Calculated properties

Q: What does PBE give for the V_Mg^{×} defect (site 1 of 2) in hexagonal ordered Mg0.75Zn0.25O (P-6m2) (vs. pure elements, 32 atoms/cell)?
A: The defect formation enthalpy ΔHf is 7.67 eV.

Q: What does PBE give for the B_N^{×} defect in tetragonal boron nitride (BN) (I-4m2) (N-rich chemical potentials, 32 atoms per supercell, biaxial ε∥ = -2% in (001))?
A: The defect formation enthalpy ΔHf is 10.17 eV.

Q: What does LDA give for a neutral O interstitial in KFeCl4 (P21/c) (24-atom cell, from the pure elements) (remark: doubtful: it includes the strain energy of another functional's geometry)?
A: The defect formation enthalpy ΔHf is 0.07 eV.

Task: estimate the PBE result for the As_Al^{×} defect in zincblende aluminum arsenide (supercell of 54 atoms, under aluminum-rich conditions).
Answer: defect formation enthalpy ΔHf 3.11 eV

Q: What does rev-vdW-DF2 give for the W_Mo^{×} defect (site 2 of 2) in orthorhombic Mo2NbS8W (Pmm2) (vs. pure elements, 24 atoms/cell)?
A: The defect formation enthalpy ΔHf is 0.03 eV.

Q: What does rev-vdW-DF2 give for the Mo_W^{×} defect in trigonal ordered W0.5Mo0.5S2 (P-3m1) (vs. pure elements, 48 atoms/cell) (remark: doubtful: it includes the strain energy of another functional's geometry)?
A: The defect formation enthalpy ΔHf is -0.16 eV.

Task: estimate the r2SCAN result for the As_P^{×} defect in tetragonal ordered AlAs0.5P0.5 (P-4m2) (vs. pure elements, 32 atoms/cell) (remark: doubtful: it includes the strain energy of another functional's geometry).
Answer: defect formation enthalpy ΔHf 0.16 eV

Task: estimate the PBEsol result for the Se_Pt^{×} defect in trigonal PtSeTe (P3m1) (vs. pure elements, 27 atoms/cell).
Answer: defect formation enthalpy ΔHf 1.44 eV

Task: estimate the PBEsol result for the V_Ge^{×} defect (site 1 of 4) in monoclinic ordered Ge0.8Si0.2 (C2/m) (supercell of 30 atoms, under germanium-rich conditions).
Answer: defect formation enthalpy ΔHf 2.78 eV

Q: What does PBEsol give for the Sb_La^{×} defect in rhombohedral Ba2LaO6Sb (R-3) (vs. pure elements, 40 atoms/cell)?
A: The defect formation enthalpy ΔHf is 5.90 eV.

Task: estimate the PBEsol result for the V_Sn^{×} defect in monoclinic ordered Sn0.25Ge0.75Te (Cm) (vs. pure elements, 32 atoms/cell).
Answer: defect formation enthalpy ΔHf 0.76 eV

Task: estimate the PBEsol result for the V_N^{×} defect (next to 2 In and 4 Sc) in tetragonal ordered Sc0.75In0.25N (I4/mmm) (vs. pure elements, 32 atoms/cell).
Answer: defect formation enthalpy ΔHf 2.05 eV

Q: What does PET-OMat-S (machine-learned potential) give for the V_Cl^{×} defect in vacancy-ordered double perovskite rubidium hexachlorotellurate (Fm-3m) (vs. pure elements, 36 atoms/cell)?
A: The defect formation enthalpy ΔHf is 2.03 eV.

Q: What does r2SCAN give for the Sn_Au^{×} defect in monoclinic AuCu3Sn4 (C2) (vs. pure elements, 32 atoms/cell) (remark: doubtful: it includes the strain energy of another functional's geometry)?
A: The defect formation enthalpy ΔHf is 1.81 eV.

Q: What does MACE-MPA-0 (machine-learned potential) give for the V_N^{×} defect (site 1 of 2) in β-silicon nitride (P63/m) (supercell of 28 atoms, under nitrogen-rich conditions)?
A: The defect formation enthalpy ΔHf is 4.57 eV.

Q: What does r2SCAN+rVV10 give for the H_i^{×} defect in 6R-tantalum disulfide (R3m) (supercell of 24 atoms, under tantalum-rich conditions)?
A: The defect formation enthalpy ΔHf is -0.55 eV.

Task: estimate the MACE-MPA-0+D3(BJ) (machine-learned potential) result for the V_O^{×} defect (site 3 of 6) in monoclinic Al3LuO6 (Cm) (vs. pure elements, 30 atoms/cell).
Answer: defect formation enthalpy ΔHf 7.88 eV

Q: What does PBEsol give for the V_Cl^{×} defect in antifluorite potassium hexachloroplatinate (Fm-3m) (vs. pure elements, 36 atoms/cell)?
A: The defect formation enthalpy ΔHf is 1.74 eV.

Q: What does LDA give for the H_i^{×} defect in calcite-type gallium borate (R-3c) (vs. pure elements, 40 atoms/cell) (remark: doubtful: it includes the strain energy of another functional's geometry)?
A: The defect formation enthalpy ΔHf is 2.52 eV.

Task: estimate the PBEsol result for a neutral O vacancy (site 2 of 3) in Al2O3 (R3m) (35-atom cell, Al-rich) (remark: doubtful: it includes the strain energy of another functional's geometry).
Answer: defect formation enthalpy ΔHf 1.64 eV

Task: estimate the r2SCAN result for the V_O^{×} defect (site 1 of 3) in monoclinic CaCdO6Si2 (C2/c) (vs. pure elements, 40 atoms/cell).
Answer: defect formation enthalpy ΔHf 6.36 eV

Task: estimate the PET-OMat-S (machine-learned potential) result for the Mg_Zn^{×} defect (site 1 of 3) in trigonal CdMg2S6Zn3 (P3m1) (vs. pure elements, 36 atoms/cell).
Answer: defect formation enthalpy ΔHf -1.25 eV

Q: What does PBE+D3 give for the Ge_Mg^{×} defect in monoclinic magnesium metagermanate (MgGeO3) (C2/m) (vs. pure elements, 30 atoms/cell) (remark: doubtful: it includes the strain energy of another functional's geometry)?
A: The defect formation enthalpy ΔHf is 4.95 eV.

Q: What does r2SCAN+rVV10 give for the V_Se^{×} defect (site 1 of 3) in monoclinic Mo4SSe3Te4 (Pm) (vs. pure elements, 24 atoms/cell)?
A: The defect formation enthalpy ΔHf is 3.42 eV.